We ran r2SCAN (on a learned potential's structures, which DFT didn't relax again where its forces were small, with any size correction from that potential's own relaxations) on orthorhombic indium monochloride (InCl) in Cmcm (ion: Cl, by: vacancy, directions: 3) (remark: here with no correction for the supercell's size) and found that its 3D Cl vacancy migration barrier is 0.69 eV.